{"formula": "CaCrO4·H2O", "sg": "Pbca", "xc": "PBE0", "calculated lowest direct bandgap [eV]": 5.28, "density [g/cm^3]": 2.79, "signed distance to the hull of all other phases (positive above) [meV/atom]": 15, "measured": "density 2.79 g/cm³"}
{"formula": "Th3IrTe2(001) surface", "sg": "C2/m", "case": "sites: 1", "xc": "RPA, on RPBE's structures", "RPA adsorption energy of H [eV]": -0.80}
{"formula": "Ca5Rh14B10(110) surface", "sg": "Fmmm", "xc": "r2SCAN", "specific surface energy [J m⁻²]": 2.0}
{"formula": "HfP2", "sg": "Pnma", "xc": "r2SCAN", "ΔHf [eV/atom]": -1.0}